DFT results

Calculations on the reaction CH3* + H* → CH4(g) (recombinative desorption) at two neighbouring top atoms (Ga-CH3 and Ga-H) on Al₀.₂₅Ga₀.₇₅N(0001) surface with spectator H adatoms away from the reaction site (3/4 ML H, 1.04 nm² supercell) with transition-state theory on r²SCAN+rVV10 (remark: this method missed its lab check on barriers; one random arrangement of the alloy) yield a log10 of k in 1/s for the activated step at a temperature of 700 °C of 0.2, a log10 of k in 1/s for the activated step at a temperature of 900 °C of 2.4 and a log10 of k in 1/s for the activated step at a temperature of 1100 °C of 3.9.